* Ta2Pt2Se5Te3 in P3m1, Br substituting for Se (site 5 of 5), 1 in 20: HISS electronic DOS in a window of about ±0.4 eV centered on the Fermi energy 0.323 states/eV per atom
* NbMo3S4Se4 in Pmm2, neutral Mo vacancy (site 1 of 3), 24-atom cell: HSE06+D3(BJ) electronic DOS in a window of about ±0.4 eV centered on the Fermi energy 0.473 states/eV per atom
* PtPbAsO₆ in P312, neutral H interstitial, supercell size: 27 atoms: HSE06 electronic DOS in a window of about ±0.4 eV centered on the Fermi energy 0.204 states/eV per atom
* Ta₃W₂Mo in Cmmm, neutral Ta-on-W antisite (site 2 of 3), supercell size: 36 atoms: r2SCAN electronic DOS in a window of about ±0.4 eV centered on the Fermi energy 0.753 states/eV per atom
* Zr₃Ge₂ in P4/mbm, Hf atom occupying a Zr lattice site (6-fold site), 8.33% Hf substitution: r2SCAN electronic DOS in a window of about ±0.4 eV centered on the Fermi energy 0.682 states/eV per atom
* ThFe₂Si₂ in I4/mmm, neutral Fe self-interstitial, supercell size: 25 atoms: r2SCAN electronic DOS in a window of about ±0.4 eV centered on the Fermi energy 0.619 states/eV per atom
* TaRuNiCu in Pmmm: HISS electronic DOS in a window of about ±0.4 eV centered on the Fermi energy 0.234 states/eV per atom
* Y3Pt2Zn9 in C2/m, neutral Pt-on-Zn antisite (5-fold site), 28-atom cell: r2SCAN+SOC electronic DOS in a window of about ±0.4 eV centered on the Fermi energy 0.443 states/eV per atom